[r2SCAN+rVV10] Pb3CdS4 [P-43m]: median energy of the optical transitions = 4.680 eV
[HSE06+BSE] cubic BeHg3S4 [P-43m, no. 215], at a pressure of 1 GPa: median energy of the optical transitions = 4.536 eV
[DFT (r2SCAN)] orthorhombic CdHg3MgSe5 [Imm2, no. 44], at a pressure of 1.5 GPa: median energy of the optical transitions = 3.941 eV
[DFT (r2SCAN)] rhombohedral HfSiC2 [R3m, no. 160], uniaxial strain ε = +1.5% along [0001]: median energy of the optical transitions = 4.817 eV, energy relative to the unstrained cell = 3.173 meV/atom, uniaxial stress, positive in tension = 5.249 GPa
[DFT (r2SCAN)] orthorhombic Rb2Ag2ZrSe4 [C222, no. 21]: median energy of the optical transitions = 5.380 eV
[DFT (r2SCAN)] monoclinic Cu3AgZn2Si2Te8 [C2, no. 5], +0.5% (010) biaxial strain: median energy of the optical transitions = 3.705 eV, energy relative to the unstrained cell = 0.273 meV/atom, mean in-plane stress, positive in tension = 0.346 GPa
[DFT-PBEsol] tetragonal SrZnF4 [I4_1/a, no. 88], biaxially strained by +1.5% in the (100) plane, cell otherwise fixed: median energy of the optical transitions = 12.70 eV, energy relative to the unstrained cell = 1.785 meV/atom, mean in-plane stress, positive in tension = 1.943 GPa
[DFT (r2SCAN)] trigonal Ag3AlGa2S6 [P31m, no. 157], P31m chemical order, 67% hetero-pairs: median energy of the optical transitions = 5.294 eV
[DFT-PBEsol] monoclinic BaSeF6 [C2, no. 5], in the unit cell of BaSF6: median energy of the optical transitions = 9.326 eV
[DFT (r2SCAN)] monoclinic Ba2GeS3 [C2/c, no. 15], in the unit cell of Sr2GeS3: median energy of the optical transitions = 5.128 eV
[GAM] orthorhombic Ga2AlN2P [Imm2, no. 44], +1% (010) biaxial strain: median energy of the optical transitions = 5.721 eV, energy relative to the unstrained cell = 2.111 meV/atom, mean in-plane stress, positive in tension = 2.498 GPa
[HSE06+BSE] rhombohedral BiAlF6 [R-3, no. 148]: median energy of the optical transitions = 8.931 eV
[HSE06+BSE] SrPbMgH6 [P3m1]: median energy of the optical transitions = 4.118 eV
[DFT-PBEsol] beta-MoSi2 [P6422]: median energy of the optical transitions = 3.001 eV
[MN12-L] scheelite HfGeO4: median energy of the optical transitions = 10.61 eV
[DFT (r2SCAN)] tetragonal Al5P2As3 [I-4m2, no. 119]: median energy of the optical transitions = 5.055 eV
[DFT-PBEsol] Ni2In-type SrF2 [P6_3/mmc, no. 194], at a pressure of 6 GPa: median energy of the optical transitions = 13.55 eV
[r2SCAN+rVV10] rhombohedral CO2 [R-3m, no. 166]: median energy of the optical transitions = 10.01 eV
[DFT (r2SCAN)] tetragonal TlAu2PO4 [I-42m, no. 121], in the unit cell of KAu2PO4: median energy of the optical transitions = 5.760 eV
[DFT-PBEsol] monoclinic Ta2O5 [C2/m, no. 12], shear strain of +4.5% between the [001] and [010] directions: median energy of the optical transitions = 7.032 eV, energy relative to the unstrained cell = 2.318 meV/atom, shear stress = 0.932 GPa
[HSE12] monoclinic Sc2AlNbO7 [Cm, no. 8]: median energy of the optical transitions = 10.39 eV
[DFT-PBEsol] cubic TlYbF3 [Pm-3m, no. 221], in the unit cell of CsYbF3 (remark: 4f levels left out): median energy of the optical transitions = 7.671 eV
[vdW-DF2] tetragonal AgBGeO4 [I-4, no. 82]: median energy of the optical transitions = 8.529 eV
[DFT (r2SCAN)] rhombohedral Ag2HfSeO6 [R3, no. 146]: median energy of the optical transitions = 7.148 eV